First-principles data

Q: What does r²SCAN give for CsRb2PtO4 (Immm, orthorhombic)?
A: The net magnetization is 0.00 μ_B/atom.

Task: estimate the r2SCAN+U result for MgNi2O3 (P-3m1, trigonal).
Answer: net magnetization 0.00 μ_B/atom

Task: estimate the r²SCAN result for Ba2GaSi3 (Fmmm, orthorhombic).
Answer: average atomic basin volume of barium from Bader analysis 28.2 Å^3, average atomic basin volume of gallium from Bader analysis 23.1 Å^3 and average atomic basin volume of silicon from Bader analysis 25.0 Å^3

Task: estimate the r²SCAN result for Ti4Ag3 (I4/mmm, tetragonal).
Answer: Im ε_inter at ħω = 3 eV 11 and Im ε_inter at ħω = 5 eV 5.4